Computed values

* Co3C2Se2O10 in C2/m, Ni substituting for Co (site 1 of 2), 1 in 6: r²SCAN net spin magnetisation per cell 17 Bohr magnetons, max. atomic spin moment m_s 2.653 Bohr magnetons
* intermetallic RuAl2 in #139, substitutional zirconium on the ruthenium site, 1 in 9: r²SCAN (remark: doubtful: the moment doesn't fit the electron count, so bands are partly filled on this k-mesh) net spin magnetisation per cell 2.371 Bohr magnetons, max. atomic spin moment m_s 0.782 Bohr magnetons
* AsGa2P in #6, substitutional tin on the phosphorus site (site 1 of 4), 1 in 8: MS-PBEl (remark: doubtful) net spin magnetisation per cell 0.333 Bohr magnetons, max. atomic spin moment m_s 0.080 Bohr magnetons
* scandium indium nitride Sc2InN3 in #10, neutral missing indium atom, 24-atom cell: r²SCAN net spin magnetisation per cell 2.938 Bohr magnetons, max. atomic spin moment m_s 0.531 Bohr magnetons
* BaCrO7P2 in #2, neutral native barium interstitial, 44-atom cell: PBEsol+U net spin magnetisation per cell 18 Bohr magnetons, max. atomic spin moment m_s 4.577 Bohr magnetons
* ferroelectric orthorhombic O2Zr, substitutional yttrium on the zirconium site, 1 in 8: WC net spin magnetisation per cell 0.986 Bohr magnetons, max. atomic spin moment m_s 0.338 Bohr magnetons
* S3SeSnTi, neutral missing selenium atom (next to 2 Sn and 1 Ti) in a sheet, 36-atom cell: r²SCAN net spin magnetisation per cell 2 Bohr magnetons, max. atomic spin moment m_s 0.482 Bohr magnetons
* silver chromium titanium sulfide AgCrTiS4 in #3, neutral chromium-on-titanium antisite defect (site 1 of 2), 28-atom cell: r²SCAN+rVV10 (remark: doubtful: the moment doesn't fit the electron count, so bands are partly filled on this k-mesh) net spin magnetisation per cell 14.16 Bohr magnetons, max. atomic spin moment m_s 2.834 Bohr magnetons
* barium nickel oxide Ba3NiO4 in #167, substitutional manganese on the nickel site, 1 in 4: SCAN+rVV10 net spin magnetisation per cell 11 Bohr magnetons, max. atomic spin moment m_s 4.169 Bohr magnetons
* Hg3SSeTe in #44, substitutional arsenic on the sulfur site, 1 in 5: PBEsol (remark: doubtful) net spin magnetisation per cell 0.468 Bohr magnetons, max. atomic spin moment m_s 0.077 Bohr magnetons
* Pt4Se5Te5Ti in #156, neutral missing tellurium atom (site 3 of 5), 45-atom cell: HSE06+D3(BJ) (remark: doubtful) net spin magnetisation per cell 0.706 Bohr magnetons
* barium yttrium oxide Ba3Y4O9 in #146, substitutional gold on the yttrium site (site 4 of 4), 6.25% Au: r²SCAN net spin magnetisation per cell 2 Bohr magnetons, max. atomic spin moment m_s 0.865 Bohr magnetons
* Al6As3PSb2 in #156, neutral missing aluminum atom (site 6 of 6), 48-atom cell: HSE06 (remark: doubtful) net spin magnetisation per cell 0.500 Bohr magnetons, max. atomic spin moment m_s 0.093 Bohr magnetons
* In4P3Sb in #1, neutral missing indium atom (site 1 of 4), 32-atom cell: mBEEF net spin magnetisation per cell 0.998 Bohr magnetons, max. atomic spin moment m_s 0.215 Bohr magnetons
* BiHO6Se2, neutral missing selenium atom (site 1 of 2) in a sheet, 30-atom cell: PBEsol net spin magnetisation per cell 2 Bohr magnetons, max. atomic spin moment m_s 0.618 Bohr magnetons
* MgNi4O8 in R-3m, Cl substituting for O (3-fold site), 1 in 16: PBEsol (remark: not the ground state) net spin magnetisation per cell 5 Bohr magnetons, max. atomic spin moment m_s 1.502 Bohr magnetons